r2SCAN ΔSCF predicts that an In atom (neighbours O at 2.06, 2.12, 2.20 and 2.21 Å; H at 1.79 Å; nearest metal Zn at 3.25 Å; 1.79 Å from the defect) at an O vacancy holding one H (charge +1; as H on metal; the missing O was bonded to 4 In; nearest metals In at 2.1 Å, In at 2.2 Å, In at 2.4 Å, In at 2.8 Å and Zn at 3.7 Å) in amorphous In-Zn mixed oxide with a molar In-to-Zn ratio of 2:1 (remark: not checked against measurements; a learned potential made the glass; the structure isn't a minimum in HSE06; without the cell's charged background, about 0.2 eV higher per unit of positive charge) has an In 3d core-level binding energy shift relative to the In average in the defect-free film of 0.23 eV. HSE06 ΔSCF on r2SCAN geometries gives an In atom (with a share of the trapped electrons; neighbours O at 2.15, 2.31 and 2.47 Å; nearest metal In at 2.91 Å; 2.2 Å from the defect) at an O vacancy holding one H (charge -1; as H on metal; the missing O was bonded to 4 In; nearest metals In at 2.0 Å, In at 2.2 Å, In at 2.3 Å, In at 2.4 Å and Zn at 3.3 Å) in amorphous In-Zn mixed oxide with a molar In-to-Zn ratio of 5:1 (remark: not checked against measurements; a learned potential made the glass; it may ionize in a larger cell; metals trap two of the electrons, and in HSE06 such forms are almost never as stable as charge +1; without the cell's charged background, about 0.2 eV higher per unit of positive charge) an In 3d core-level binding energy shift relative to the In average in the defect-free film of -0.35 eV. HSE06 ΔSCF on r2SCAN geometries gives an In atom (with a share of the trapped electrons; neighbours O at 2.13, 2.19 and 2.28 Å; nearest metal Ga at 3.42 Å; 2.4 Å from the defect) at interstitial H (charge -1; as a hydroxyl; nearest metals In at 2.4 Å, Ga at 2.4 Å, Ga at 2.5 Å, Ga at 2.8 Å and Ga at 3.1 Å) in amorphous In-Ga mixed oxide with a molar In-to-Ga ratio of 1:1 (remark: not checked against measurements; a learned potential made the glass; it may ionize in a larger cell; metals trap two of the electrons, and in HSE06 such forms are almost never as stable as charge +1; without the cell's charged background, about 0.2 eV higher per unit of positive charge) an In 3d core-level binding energy shift relative to the In average in the defect-free film of -1.12 eV. HSE06 ΔSCF on r2SCAN geometries predicts that an In atom (with a share of the trapped electrons; neighbours O at 2.07, 2.09 and 2.20 Å; nearest metal In at 2.86 Å; 1.93 Å from the defect) at an O vacancy (charge 0; the missing O was bonded to 4 In; nearest metals In at 1.5 Å, In at 1.9 Å, In at 2.4 Å, In at 2.6 Å and In at 3.7 Å) in a-InGaZnO (In:Ga:Zn = 10:1:1) (remark: not checked against measurements; a learned potential made the glass; includes a lasting rearrangement of the glass) has an In 3d core-level binding energy shift relative to the In average in the defect-free film of -0.09 eV. LAK ΔSCF on r2SCAN geometries gives an In atom (neighbours O at 2.10, 2.12, 2.14, 2.22, 2.24 and 2.32 Å; nearest metal In at 3.07 Å; 2.73 Å from the defect) at interstitial H (charge +1; as a hydroxyl; nearest metals Zn at 2.4 Å, Ga at 2.4 Å, In at 2.6 Å, In at 2.6 Å and In at 2.7 Å) in a-InGaZnO (In:Ga:Zn = 1:2:1) (remark: not checked against measurements; a learned potential made the glass; without the cell's charged background, about 0.2 eV higher per unit of positive charge) an In 3d core-level binding energy shift relative to the In average in the defect-free film of 0.14 eV. r2SCAN ΔSCF gives an In atom (with a share of the trapped electrons; neighbours O at 2.13, 2.15, 2.31 and 2.49 Å; nearest metal Zn at 2.71 Å; 1.71 Å from the defect) at an O vacancy with one H 3.9 Å away (charge -1; as H on metal; the missing O was bonded to 1 In and 3 Zn; the metals nearest to the vacant site are In at 1.7 Å, Zn at 1.8 Å, In at 2.4 Å, In at 2.5 Å and Zn at 3.2 Å) in amorphous In-Zn mixed oxide with a molar In-to-Zn ratio of 1:2 (remark: not checked against measurements; a learned potential made the glass; it may ionize in a larger cell; metals trap two of the electrons, and in HSE06 such forms are almost never as stable as charge +1; includes a lasting rearrangement of the glass; without the cell's charged background, about 0.2 eV higher per unit of positive charge) an In 3d core-level binding energy shift relative to the In average in the defect-free film of -0.12 eV. LAK ΔSCF on r2SCAN geometries gives an In atom (with a share of the trapped electrons; neighbours O at 2.08, 2.15, 2.27 and 2.33 Å; nearest metal In at 2.83 Å; 1.94 Å from the defect) at an O vacancy (charge 0; the missing O was bonded to 2 In and 1 Ga; nearest metals In at 1.7 Å, In at 1.9 Å, Ga at 2.0 Å, In at 3.6 Å and In at 3.8 Å) in amorphous In-Ga mixed oxide with a molar In-to-Ga ratio of 2:1 (remark: not checked against measurements; a learned potential made the glass) an In 3d core-level binding energy shift relative to the In average in the defect-free film of -0.55 eV. r2SCAN ΔSCF predicts that an In atom (with a share of the trapped electrons; neighbours O at 2.10, 2.17, 2.24 and 2.29 Å; nearest metal In at 2.92 Å; 1.67 Å from the defect) at an O vacancy with one H 4.1 Å away (charge -1; as H on metal; the missing O was bonded to 3 In and 1 Ga; the metals nearest to the vacant site are In at 1.6 Å, In at 1.7 Å, In at 2.5 Å, In at 3.3 Å and In at 3.4 Å) in a-InGaZnO (In:Ga:Zn = 4:1:1) (remark: not checked against measurements; a learned potential made the glass; it may ionize in a larger cell; metals trap two of the electrons, and in HSE06 such forms are almost never as stable as charge +1; without the cell's charged background, about 0.2 eV higher per unit of positive charge) has an In 3d core-level binding energy shift relative to the In average in the defect-free film of -0.59 eV. r2SCAN ΔSCF gives the indium–silicon complex (InGa–SiGa) in monoclinic Ga$_2$O$_3$ (charge +1, on the Ga site with 6 O at 1.94 to 2.07 Å and the Ga site with 4 O at 1.84 to 1.87 Å, atom: In with 6 O at 2.08 to 2.19 Å, part of the defect) (remark: such values missed their lab check, which had only other elements) an In 3d XPS chemical shift vs. In on the Ga site (q = 0) of 0.50 eV, an initial-state In 3d binding-energy shift with respect to the In_Ga defect with charge 0 of 0.49 eV and a final-state relaxation contribution to the In 3d BE shift (reference: In on the Ga sublattice at charge 0) of 0.01 eV. r2SCAN ΔSCF predicts that an In atom (with a share of the trapped electrons; neighbours O at 2.20, 2.22, 2.26, 2.30 and 2.43 Å; nearest metal Ga at 2.76 Å; 2.92 Å from the defect) at interstitial H (charge -1; as a hydroxyl; nearest metals Ga at 2.4 Å, Zn at 2.4 Å, Ga at 2.5 Å, Ga at 2.5 Å and In at 2.8 Å) in amorphous In-Ga-Zn oxide (In:Ga:Zn = 1:4:1) (remark: not checked against measurements; a learned potential made the glass; metals trap two of the electrons, and in HSE06 such forms are almost never as stable as charge +1; without the cell's charged background, about 0.2 eV higher per unit of positive charge) has an In 3d core-level binding energy shift relative to the In average in the defect-free film of -0.35 eV. r2SCAN ΔSCF predicts that an In atom (with a share of the trapped electrons; neighbours O at 2.10, 2.14, 2.15 and 2.24 Å; nearest metal Zn at 2.85 Å; 4.5 Å from the defect) at interstitial H (charge -1; as a hydroxyl; nearest metals In at 2.6 Å, Zn at 2.6 Å, Zn at 2.6 Å, In at 2.7 Å and In at 2.8 Å) in amorphous In-Ga-Zn oxide (In:Ga:Zn = 2:1:2) (remark: not checked against measurements; a learned potential made the glass; it may ionize in a larger cell; metals trap two of the electrons, and in HSE06 such forms are almost never as stable as charge +1; without the cell's charged background, about 0.2 eV higher per unit of positive charge) has an In 3d core-level binding energy shift relative to the In average in the defect-free film of -0.95 eV. HSE06 ΔSCF on r2SCAN geometries predicts that an In atom (with a share of the trapped electrons; neighbours O at 2.17, 2.21, 2.22, 2.23 and 2.30 Å; nearest metal Ga at 2.84 Å; 1.88 Å from the defect) at an O vacancy (charge 0; the missing O was bonded to 1 In and 2 Ga; nearest metals Ga at 1.5 Å, In at 1.9 Å, Ga at 2.4 Å, Ga at 3.3 Å and Ga at 3.7 Å) in a-InGaZnO (In:Ga:Zn = 2:3:1) (remark: not checked against measurements; a learned potential made the glass) has an In 3d core-level binding energy shift relative to the In average in the defect-free film of -0.49 eV. HSE06 ΔSCF on r2SCAN geometries predicts that an In atom (neighbours O at 2.08, 2.10, 2.11, 2.21 and 2.22 Å; nearest metal In at 3.31 Å; 2.68 Å from the defect) at interstitial H (charge +1; as a hydroxyl; nearest metals In at 2.7 Å, In at 2.7 Å, In at 2.7 Å, In at 3.2 Å and In at 3.8 Å) in amorphous In2O3 (remark: not checked against measurements; a learned potential made the glass; the structure isn't a minimum in HSE06; without the cell's charged background, about 0.2 eV higher per unit of positive charge) has an In 3d core-level binding energy shift relative to the In average in the defect-free film of 0.42 eV. HSE06 ΔSCF on r2SCAN geometries predicts that a metal with a share of the trapped electrons at an O vacancy holding one H (charge -1; with two electrons trapped on metals) in InGaZnO$_4$ (amorphous, low density, 4.75 g/cm³) (remark: not checked against measurements; a learned potential made the glass; without the cell's charged background, about 0.2 eV higher per unit of positive charge; most sites may ionize in a larger cell; some sites aren't minima in HSE06; some sites include a lasting rearrangement of the glass; most sites are probably less stable than at charge +1) has an average In 3d binding energy shift for 30 sites occupied by In, with respect to the In average in the defect-free film of -0.66 eV, an In 3d XPS binding-energy shift from the element's average in the defect-free film (lowest of 30 sites occupied by In) of -1.47 eV, an In 3d binding energy minus its mean over In atoms in the defect-free film, highest of 30 sites where the atom in question is In of 0.11 eV and an In 3d core-level shift (CLS) averaged over the 10 sites with 3 O as bonded neighbours and referenced to the mean In binding energy in the defect-free film of -0.71 eV.